Sn<sub>2</sub>Ge<sub>2</sub>S<sub>3</sub>Se<sub>5</sub>, Ge-site Al (AlGe) (next to 2 S and 4 Se) in a sheet, on 1 of 4 sublattice sites by DFT (r2SCAN) (remark: doubtful) → work function 6.49 eV